DFT results

C4Mo2SiTi [P3m1, trigonal] was studied in DFT (r2SCAN), where its a-axis lattice constant equals 3.313 angstrom, its unit-cell edge length c equals 10.34 angstrom, its volumetric mass density equals 5.336 g/cc and its mean nearest-neighbor separation equals 1.977 angstrom.